Computed values

Q: What does PBEsol give for a neutral vacant cobalt site (next to 9 Co and 3 Fe) in FeCo3 intermetallic [R-3m, #166] (36-atom cell)?
A: The density of states within about 0.4 eV of the Fermi energy is 1.234 states/eV per atom, the spin polarisation of the electronic states near the Fermi level is -38.48 %, the net μ_spin per cell is 63 μ_B and the maximum atom-resolved spin moment is 2.338 μ_B.

Task: estimate the HSE06 result for a neutral vacant tantalum site (6-fold site) in Ta5MoN6 (tantalum molybdenum nitride) [P31m, #157] (36-atom cell).
Answer: density of states within about 0.4 eV of the Fermi energy 0.141 states/eV per atom

Task: estimate the PBEsol result for a neutral germanium-on-silicon antisite (site 2 of 2) in Pt2Pd4GeSi2 [P1, #1] (27-atom cell).
Answer: density of states within about 0.4 eV of the Fermi energy 0.217 states/eV per atom

Task: estimate the rev-vdW-DF2 result for a neutral Bi-on-Sn antisite (site 1 of 2) in Pd12Sn3Bi [P4/mmm] (32-atom cell).
Answer: density of states within about 0.4 eV of the Fermi energy 0.382 states/eV per atom

Task: estimate the PBEsol result for a nitrogen substitutional on oxygen (4-fold site) in SrPuO4 (strontium plutonium oxide) [R-3m, #166] (1 in 16) (remark: doubtful).
Answer: density of states within about 0.4 eV of the Fermi energy 0.618 states/eV per atom and spin polarisation of the electronic states near the Fermi level 99.82 %

Q: What does r2SCAN give for Cd substituting for Au in B11 TiAu [P4/nmm] (1 in 16)?
A: The density of states within about 0.4 eV of the Fermi energy is 0.527 states/eV per atom.

Q: What does HISS give for a neutral vacant germanium site (site 1 of 6) in Sn4Ge3 (tin germanide) [P1, #1] (28-atom cell) (remark: doubtful: a label or description may not fit the structure that was computed)?
A: The density of states within about 0.4 eV of the Fermi energy is 0.185 states/eV per atom.

Task: estimate the BEEF-vdW result for CrPd9Cu2 intermetallic [P4/mmm, #123] (remark: not the ground state).
Answer: density of states within about 0.4 eV of the Fermi energy 1.090 states/eV per atom, spin polarisation of the electronic states near the Fermi level 22.06 % and maximum atom-resolved spin moment 2.850 μ_B

Task: estimate the r²SCAN+SOC result for Ca2Au2MgZn3Ga2 [C2].
Answer: density of states within about 0.4 eV of the Fermi energy 0.402 states/eV per atom

Q: What does PBEsol give for Pb substituting for Mo (site 2 of 2) in MoN [P63/mmc] (1 in 16)?
A: The density of states within about 0.4 eV of the Fermi energy is 0.458 states/eV per atom.

Q: What does WC give for a lanthanum substitutional on tungsten in WAl5 intermetallic [P6_322, #182] (25% La)?
A: The density of states within about 0.4 eV of the Fermi energy is 0.312 states/eV per atom.

Task: estimate the optB88-vdW result for a phosphorus substitutional on carbon (site 1 of 3) in Ta4Nb2C3 (tantalum niobium carbide) [P3m1, #156] (1 in 12).
Answer: density of states within about 0.4 eV of the Fermi energy 0.383 states/eV per atom

Q: What does r2SCAN give for Se substituting for O in RuO2 [Pa-3] (1 in 32)?
A: The density of states within about 0.4 eV of the Fermi energy is 0.542 states/eV per atom.

Q: What does PBEsol give for S substituting for O in Ra2LaMoO6 [I4/mmm] (1 in 18)?
A: The density of states within about 0.4 eV of the Fermi energy is 0.395 states/eV per atom.

Q: What does LAK give for a neutral vacant copper site (site 1 of 3) in ZrCu7Al5 intermetallic [C2, #5] (26-atom cell)?
A: The density of states within about 0.4 eV of the Fermi energy is 0.310 states/eV per atom.

Q: What does r2SCAN give for a neutral zirconium-on-palladium antisite in Zr2NbPd intermetallic [P4/mmm, #123] (32-atom cell)?
A: The density of states within about 0.4 eV of the Fermi energy is 0.953 states/eV per atom.